First-principles data

Crystal; Symmetry; System; Method; Remark; Calculated band gap [eV]; experimental value
ordered MoS0.5Te1.25Se0.25; Pm, no. 6; -; DD-r²SCANH; -; 1.0; -
RhMnP (001) surface; Pnma, no. 62; 3.5 Å thick film; HSE06; -; 0.0; -
NaCs2As; P63/mmc, no. 194; -; HSE06; -; 0.8; -
MoNbCr2N4 (11-20) surface; P3m1, no. 156; 7.0 Å thick film; r2SCAN; -; 0.0; -
cubic AlN; F-43m, no. 216; -; r²SCAN0; -; 5.7; band gap = 5.34 eV (zincblende)
HgCdAgBSe4; I-4, no. 82; -; HSE06; -; 0.7; -
Mo2W3Nb3 (010) surface; Immm, no. 71; 9.0 Å thick film; HSE06; -; 0.0; -
NiCoFe10Mn2; Amm2, no. 38; -; SOGGA; doubtful; 0.0; -
In2Bi2SSeTe4; Cm; -; M06-SX; -; 0.7; -
PbCa3Ge2O8; C2, no. 5; -; HSE06; -; 4.2; -
Hf2CSe (11-20) surface; R3m, no. 160; 5.1 Å thick film; HSE03; doubtful: the gap is so narrow that the bands may be crossed or inverted; 0.1; -
TiHfN; C2/m, no. 12; -; PBEsol+DMFT; -; 0.0; -
Ga2MoTi3; P4/mmm, no. 123; -; HSEsol; -; 0.0; -
NiTaSi (10-11) surface; R-3m, no. 166; 9.9 Å thick film; HSEsol; -; 0.0; -
Pt5Co (10-10) surface; P-62m, no. 189; 4.1 Å thick film; WC; -; 0.0; -
ordered Zr0.5Ti0.5As (11-20) surface; P-3m1, no. 164; 9.2 Å thick film; SG4; -; 0.0; -
ordered Ta0.5Nb0.5Mo (110) surface; P4/mmm, no. 123; 9.0 Å thick film; HSEsol+SOC; -; 0.0; -
AgPd2Ca3 (110) surface; P4/mmm, no. 123; 5.0 Å thick film; r²SCAN+SOC; -; 0.0; -
BaWO4; P21/m; (001) surface, 21.8 Å film; HSE06; -; 3.9; -
AlCuRu4Mo2; R-3m, no. 166; -; LDA; -; 0.0; -
Ag2Ba4N (010) surface; P21/m, no. 11; 7.7 Å thick film; HSE06; -; 0.0; -
Au2AgGe; Cmcm, no. 63; -; PBEsol; -; 0.0; -
ordered Hg0.2Zn0.8Se0.4Te0.6 (11-20) surface; R3m, no. 160; 8.5 Å thick film; PBEsol; -; 1.4; -
HgCd2S3 (11-20) surface; P3m1, no. 156; 6.2 Å thick film; PBEsol+D3(BJ); -; 1.6; -
MgCdHgS3; -; (010) film, about 8 Å thick ({100} on the underlying tetragonal axes), with Se for the outermost S; PBEsol; -; 1.3; -
VScP2O8; C2/m, no. 12; -; revPBE0; -; 4.2; -
ordered Ga0.6Al0.4P0.6Sb0.4 (100) surface; Imm2, no. 44; 8.1 Å thick film; HSE06; -; 1.6; -
PdAu4Ag3; -; (100) film, about 10 Å thick ({110} on the underlying tetragonal axes), with Li for the outermost Ag; HISS; -; 0.0; -
Pt3Co; -; (111) slab, t ≈ 11 Å, outermost Co atoms replaced with Fe; HSE06; -; 0.0; -
RuMoHf2 (110) surface; P4/mmm, no. 123; 9.1 Å thick film; HSE06; -; 0.0; -
TaPd2Cu; P4/mmm; (110) surface, 10.0 Å film; HSE06; -; 0.0; -
ordered Sn0.5Ge0.25Si0.25 (001) surface; P21/m, no. 11; slab thickness 14.0 Å, H-passivated; HSE12s; -; 1.0; -